DFT results

compound & symmetry & system & functional & remark & result \\
\hline
AlN & - & potassium interstitial (K$_{i}$), in the lowest form on its migration path & PBEsol & depends on the cell's size; a rival form or path lies close; not checked against measurements & algebraically smallest eigenvalue of P$_{ij}$, the elastic dipole tensor, in the +1 charge state with E$_{F}$ at the valence-band edge (positive if the crystal expands) 12.9 eV; elastic dipole tensor, middle principal component, q = +1, E$_{F}$ at VBM, positive if the defect expands the lattice 12.9 eV; largest principal value of the elastic dipole tensor in charge state +1 with the Fermi level at the VBM (positive for lattice expansion) 42.3 eV \\
C & Fd-3m & Hg on C's site, in its lowest form at each charge & DD-r²SCAN & the spin is unsure & lowest principal elastic dipole moment at charge 0 (positive sign: defect expands the lattice) 43.8 eV; second-largest principal component of the elastic dipole tensor for charge state 0 (positive if the defect expands the lattice) 44.2 eV; highest principal component of the elastic dipole tensor, P$_{max}$ (charge state 0, positive for expansion of the host) 60.0 eV \\